In2IBr [P-1, no. 2] was studied in HSE06+D3(BJ) (remark: doubtful: it relaxed to a cell whose proportions differ from the given one's by over 8%), where its conduction-band effective mass equals 0.03 m_e.
Within SevenNet-0 (machine-learned potential), Y2Sc6C [Fm-3m, no. 225] is found to have a bulk elastic modulus of 54 GPa.
NiLi7 [Fm-3m, no. 225] (with the lattice vectors of NiAg7) was studied in HISS, where its density of states N(E) averaged over approximately EF ± 0.2 eV equals 0.417 states/eV per atom, its spin polarization near the Fermi level equals -21.89 % and its largest atomic spin magnetic moment equals 1.164 μB.
Within r2SCAN, CuGa4AlTe8 [P-42m] is found to have a computed electronic band gap of 0.58 eV.
Within vdW-DF, WV2S6 [R-3, no. 148] is found to have a density of states N(E) averaged over approximately EF ± 0.2 eV of 0.723 states/eV per atom.
Within PBEsol0, Sn2SSe3 [C2, no. 5] is found to have a computed electronic band gap of 2.98 eV.
rock-salt SrO [Fm-3m] (-2.4% uniaxial strain along [111], other dimensions held) was studied in r²SCAN+D4, where its strain-induced change in total energy equals 5.220 meV/atom and its stress along the uniaxial loading direction (positive for tension) equals -4.099 GPa.
Within PBEsol+D3(BJ), LiSnAs [P6_3mc, no. 186] (remark: doubtful: it includes the strain energy of another functional's geometry) is found to have a formation enthalpy of -0.23 eV per atom.
Within LDA, ZrHfNiSi3 [Amm2, no. 38] (with the lattice vectors of ZrTiNiSi3) is found to have a density of states N(E) averaged over approximately EF ± 0.2 eV of 0.591 states/eV per atom.
Within r2SCAN, HfGaZn [Imma, no. 74] is found to have a crystallographic density Dx of 10.68 g/cc, a mean nearest-neighbour (NN) spacing of 2.716 angstrom, a lattice constant a of 5.110 angstrom, a unit-cell parameter b of 5.228 angstrom, a lattice parameter c of 7.301 angstrom and a mean distance between the zinc site and the 6 closest atoms of 2.574 angstrom.
Within PBEsol, Mn5Si [Cmmm, no. 65] (at p = 6 GPa) is found to have a distance from Mn to its farthest first-shell neighbor of 2.386 angstrom and a volumetric strain of -2.167 %.
Within LDA, Sn4PbS2Se3 [Imm2, no. 44] (at p = 1 GPa) is found to have an average volume per atom of 24.5 Å³/atom.
BaRh2Sn [R-3m, no. 166] (uniaxially strained by +1.5% along [0001]) was studied in TM, where its density of states N(E) averaged over approximately EF ± 0.2 eV equals 0.732 states/eV per atom and its Fermi-surface average of vF equals 4.088 10⁵ m/s.
TiCoAl [I4mm] was studied in PBEsol, where its ΘD (elastic) equals 515.0 K.
Within PBEsol, γ-Mg2GeO4 is found to have a maximum phonon frequency at Γ (simulation cell) of 745.3 cm⁻¹.
Within HSE06, H4NiO2Br2 [C2/m, no. 12] is found to have a magnetization M of 0.22 μB per atom.